Simulation summary

fct PtFe, +3% uniaxial strain along [100] by PBEsol (remark: without LO-TO splitting) => highest zone-center phonon 236 cm-1
RuAl2 intermetallic (space group Fddd, No. 70), -1.5% uniaxial strain along [010] by MACE-MPA-0 (machine-learned potential) => energy relative to the unstrained cell 2.894 meV/atom, uniaxial stress, positive in tension -4.522 GPa
barium cadmium oxide (BaCdO2) (space group R-3m, No. 166) by r2SCAN => static dielectric constant 26.5
YRhIn2 intermetallic (space group Cmcm, No. 63), +1.6% biaxial strain in the (100) plane by v2-sregTM => density of states within about 0.2 eV of the Fermi level 0.594 states/eV per atom